According to HSE06+SOC, hole-type charge carriers in orthorhombic RbSrCl3 [No. 62] (remark: The holes are so heavy that they may hop rather than move in bands, which the calculation assumes) has a Seebeck coefficient at 600 K (doping 1e+18 per cm³) of 836 μV/K, a Seebeck coefficient at 600 K (doping 1e+19 per cm³) of 638 μV/K, a Seebeck coefficient at 600 K (doping 1e+20 per cm³) of 440 μV/K and a Seebeck coefficient at 600 K (doping 1e+21 per cm³) of 250 μV/K.
According to HSE06+SOC, hole-type charge carriers in rhombohedral CdGa4Sb4S [No. 160] has a Seebeck coefficient at 600 K (doping 1e+18 per cm³) of 394 μV/K, a Seebeck coefficient at 600 K (doping 1e+19 per cm³) of 205 μV/K and a Seebeck coefficient at 600 K (doping 1e+20 per cm³) of 81 μV/K.
According to r2SCAN+SOC, hole-type charge carriers in monoclinic La2PdS3 [No. 15] has a Seebeck coefficient at 600 K (doping 1e+18 per cm³) of 664 μV/K, a Seebeck coefficient at 600 K (doping 1e+19 per cm³) of 466 μV/K, a Seebeck coefficient at 600 K (doping 1e+20 per cm³) of 268 μV/K and a Seebeck coefficient at 600 K (doping 1e+21 per cm³) of 78 μV/K.
According to HSE06+SOC, electrons in BaZn2P2 [I4/mmm] has a Seebeck coefficient at 600 K (doping 1e+18 per cm³) of -443 μV/K, a Seebeck coefficient at 600 K (doping 1e+19 per cm³) of -264 μV/K and a Seebeck coefficient at 600 K (doping 1e+20 per cm³) of -101 μV/K.
At the HSE06+SOC level, hole-type charge carriers in rhombohedral LiYS2 [No. 166] shows a Seebeck coefficient at 600 K (doping 1e+18 per cm³) of 642 μV/K, a Seebeck coefficient at 600 K (doping 1e+19 per cm³) of 444 μV/K, a Seebeck coefficient at 600 K (doping 1e+20 per cm³) of 249 μV/K and a Seebeck coefficient at 600 K (doping 1e+21 per cm³) of 102 μV/K.
According to HSE06+SOC, electrons in X2-Lu2SiO5 [C2/c] has a Seebeck coefficient at 600 K (doping 1e+18 per cm³) of -483 μV/K, a Seebeck coefficient at 600 K (doping 1e+19 per cm³) of -288 μV/K and a Seebeck coefficient at 600 K (doping 1e+20 per cm³) of -117 μV/K.
According to HSE06+SOC, electrons in the conduction band of trigonal IrSF [No. 156] has a Seebeck coefficient at 600 K (doping 1e+18 per cm³) of -741 μV/K, a Seebeck coefficient at 600 K (doping 1e+19 per cm³) of -543 μV/K, a Seebeck coefficient at 600 K (doping 1e+20 per cm³) of -347 μV/K and a Seebeck coefficient at 600 K (doping 1e+21 per cm³) of -166 μV/K.
At the HSE06+SOC level, electrons in the conduction band of orthorhombic Ca2ScGaS5 [No. 36] shows a Seebeck coefficient at 600 K (doping 1e+18 per cm³) of -543 μV/K, a Seebeck coefficient at 600 K (doping 1e+19 per cm³) of -346 μV/K, a Seebeck coefficient at 600 K (doping 1e+20 per cm³) of -164 μV/K and a Seebeck coefficient at 600 K (doping 1e+21 per cm³) of -44 μV/K.
According to HSE06+SOC, electrons in the conduction band of tetragonal Rb2LaNb2O7Cl [No. 123] has a Seebeck coefficient at 600 K (doping 1e+18 per cm³) of -554 μV/K, a Seebeck coefficient at 600 K (doping 1e+19 per cm³) of -357 μV/K, a Seebeck coefficient at 600 K (doping 1e+20 per cm³) of -169 μV/K and a Seebeck coefficient at 600 K (doping 1e+21 per cm³) of -30 μV/K.
According to HSE06+SOC, hole-type charge carriers in trigonal CaNbVO6 [No. 163] has a Seebeck coefficient at 600 K (doping 1e+18 per cm³) of 809 μV/K, a Seebeck coefficient at 600 K (doping 1e+19 per cm³) of 611 μV/K, a Seebeck coefficient at 600 K (doping 1e+20 per cm³) of 412 μV/K and a Seebeck coefficient at 600 K (doping 1e+21 per cm³) of 218 μV/K.
At the HSE06+SOC level, hole-type charge carriers in tetragonal SrAg2O2 [No. 141] shows a Seebeck coefficient at 600 K (doping 1e+18 per cm³) of 712 μV/K, a Seebeck coefficient at 600 K (doping 1e+19 per cm³) of 514 μV/K, a Seebeck coefficient at 600 K (doping 1e+20 per cm³) of 319 μV/K and a Seebeck coefficient at 600 K (doping 1e+21 per cm³) of 145 μV/K.
According to HSE06+SOC, electrons in the conduction band of orthorhombic Sr2MgBiP [No. 36] has a Seebeck coefficient at 600 K (doping 1e+18 per cm³) of -478 μV/K, a Seebeck coefficient at 600 K (doping 1e+19 per cm³) of -284 μV/K and a Seebeck coefficient at 600 K (doping 1e+20 per cm³) of -117 μV/K.
According to r2SCAN+SOC, holes in SmVO4 [I41/a] has a Seebeck coefficient at 600 K (doping 1e+18 per cm³) of 820 μV/K, a Seebeck coefficient at 600 K (doping 1e+19 per cm³) of 622 μV/K, a Seebeck coefficient at 600 K (doping 1e+20 per cm³) of 424 μV/K and a Seebeck coefficient at 600 K (doping 1e+21 per cm³) of 229 μV/K.
According to r2SCAN+SOC, hole-type charge carriers in monoclinic YAl7N8 [No. 8] (remark: The holes are so heavy that they may hop rather than move in bands, which the calculation assumes) has a Seebeck coefficient at 600 K (doping 1e+18 per cm³) of 800 μV/K, a Seebeck coefficient at 600 K (doping 1e+19 per cm³) of 602 μV/K, a Seebeck coefficient at 600 K (doping 1e+20 per cm³) of 403 μV/K and a Seebeck coefficient at 600 K (doping 1e+21 per cm³) of 205 μV/K.
According to HSE06+SOC, electrons in CdSbS2Br [C2/m] has a Seebeck coefficient at 600 K (doping 1e+18 per cm³) of -602 μV/K, a Seebeck coefficient at 600 K (doping 1e+19 per cm³) of -404 μV/K, a Seebeck coefficient at 600 K (doping 1e+20 per cm³) of -212 μV/K and a Seebeck coefficient at 600 K (doping 1e+21 per cm³) of -31 μV/K.
At the HSE level, electrons in the conduction band of rock salt thulium antimonide shows a Seebeck coefficient at 600 K (doping 1e+18 per cm³) of -9 μV/K, a Seebeck coefficient at 600 K (doping 1e+19 per cm³) of -10 μV/K, a Seebeck coefficient at 600 K (doping 1e+20 per cm³) of -11 μV/K and a Seebeck coefficient at 600 K (doping 1e+21 per cm³) of -16 μV/K.